With r2SCAN meta-GGA, we obtain for an H atom (neighbours Zn at 1.62 Å (which has 2 O); nearest O at 2.93 and 2.94 Å; H at 1.80 Å) with the most spin in its sphere at an O vacancy holding two H (charge +1; as two H on metals; the missing O was bonded to 1 Ga and 2 Zn; nearest metals Zn at 1.7 Å, Zn at 2.6 Å, Ga at 3.5 Å, Zn at 3.5 Å and Zn at 3.5 Å) in a-InGaZnO₄ (remark: a learned potential made the glass; this form is never the stable one in HSE06) an isotropic ¹H hyperfine coupling of 717 MHz, a principal ¹H hyperfine value (smallest in size) of 713 MHz, a principal ¹H hyperfine value (middle in size) of 716 MHz and a principal ¹H hyperfine value (largest in size) of 721 MHz.